{"compound": "CeRu₂Ge₂", "space_group": "I4/mmm", "system": "neutral Ge(Ru) defect, 25-atom host supercell", "method": "AM05", "electronic density of states near the Fermi level (within about 0.4 eV) [states/eV per atom]": 1.876, "electron spin polarization in an energy window around EF [%]": 11.59, "total spin moment per cell [μB]": 0.802, "maximum local spin moment [μB]": 0.154}
{"compound": "B4PAs2Sb", "space_group": "R3m", "system": "neutral Sb-on-P antisite, 32-atom cell, from the pure elements", "method": "r²SCAN+D4", "energy of formation [eV]": 1.59}
{"compound": "TaMo2Se3S3", "space_group": "Cm", "method": "r²SCAN+D3(BJ)", "mass per unit volume [g/cc]": 6.613, "mean nearest-neighbour distance [Å]": 2.450, "unit cell dimension a [Å]": 17.13, "cell length b [Å]": 3.300, "lattice constant c [Å]": 6.527, "lattice angle β of the conventional cell [°]": 106.1}
{"compound": "MnFe₃Co₂Ni₄", "space_group": "Pmm2", "method": "SevenNet-0 (machine-learned potential)", "formation energy from the elements [eV per atom]": 0.00}